Within r2SCAN meta-GGA, tetragonal GaAsO4 in I4_1md is found to have a bulk modulus of 216 GPa.

Within r2SCAN meta-GGA, cubic V3Co3O in Fd-3m is found to have a bulk modulus of 232 GPa.

Within r2SCAN meta-GGA, cubic TiCo4Be3 in Im-3m is found to have a bulk modulus of 206 GPa.

Within DFT (PBEsol), orthorhombic Ti2ReSi in Ama2 is found to have a bulk modulus of 205 GPa.